* tetragonal In₉Sc₂Sr (P4/mmm): r2SCAN meta-GGA absorptive part ε_2 of the interband dielectric function averaged from 800 to 2500 nm 53
* monoclinic Au₄Ba₅ (P2₁/c): r2SCAN meta-GGA worst-axis resistivity scaling figure of merit ρ_0 × λ 44.4 ×10⁻¹⁶ Ω m²
* LaY2ScP4 (P2/m): r2SCAN meta-GGA Sc–P nearest-neighbor distance 2.80 Å, Y–P nearest-neighbor distance 2.80 Å, La–P nearest-neighbor distance 2.90 Å
* tetragonal BaGaOSr₂ (P4/mmm): r²SCAN+rVV10 magnetization M 0.00 μB per atom
* RbPuSn2Br8 (P-1): r²SCAN+U VBM offset between the two spin channels 0.20 eV, spin splitting between the conduction band edges 1.32 eV
* cubic Co₂₄Mn₅ (I-43m): r2SCAN meta-GGA bulk elastic modulus 192 GPa
* Tm3GaO6 (Cmc21): r2SCAN meta-GGA c-axis electron effective mass 0.42 m_0, m_e* along a 0.46 m_0, m_e*[010] 0.46 m_0
* tetragonal Al₂PbTe₄ (P4/nbm): r²SCAN+rVV10 Al–Te nearest-neighbor distance 2.63 Å, Pb–Te nearest-neighbor distance 3.44 Å